DFT results

## α-cristobalite SiO2(101) with 4.9 Cl per nm², reaction MoCl5 → MoCl4(Cl)* + Cl* (in which the surface's Si-Cl bond parts, with what it took from the surface in brackets), 1.63 nm² cell
r2SCAN+rVV10 results
Bader charge of the reacting Si atom at the transition state: 3.21 e
Bader charge of the reacting Mo atom at the transition state: 2.11 e